First-principles data

Q: What does vdW-DF2 give for a sheet of Y2GeCl2 (R-3m) (2 layers)?
A: The electron affinity is 4.5 eV.

Q: What does PBEsol+D3(BJ) give for the (001) facet of BaCaSn (Pnma) (14.3 Å film)?
A: The electron affinity is 1.0 eV.

Q: What does HSE06+D3(BJ) give for a sheet of ErSCl (Pmmn) (1 layer)?
A: The electron affinity is 3.8 eV.

Task: estimate the DFT-PBEsol result for the (110) facet of CdSnBi2 (I-42d) (9.5 Å film).
Answer: electron affinity 4.2 eV

Task: estimate the DFT-HSE06 result for Bi_Se in a sheet of ordered MoS0.5Se0.5Te (1 in 6) (remark: doubtful).
Answer: electron affinity 4.9 eV

Q: What does DFT-r2SCAN give for the (100) facet of Rb2RuCl5Br (I4mm) (3.5 Å film)?
A: The electron affinity is 5.5 eV.

Q: What does r2SCAN+rVV10 give for the (001) surface of Rb2CdF4 (I4/mmm) (20.7 Å film)?
A: The electron affinity is 1.4 eV.

Task: estimate the DFT-HSE06 result for the (001) facet of monoclinic CoGeO3 (7.4 Å film).
Answer: electron affinity 4.5 eV